Computed values

With BLYP+D3(BJ), we obtain for defect chalcopyrite Ga2HgS4 a harmonic average of the effective mass of holes over crystal directions of 0.418 mₑ.
With MACE-MPA-0 (machine-learned potential), we obtain for AlBP2 (R3m, #160) ((11-20) in-plane biaxial strain of -0.5%) a strain energy per atom of 0.429 meV atom⁻¹ and an average in-plane normal stress (+ tensile, − compressive) of -0.845 GPa.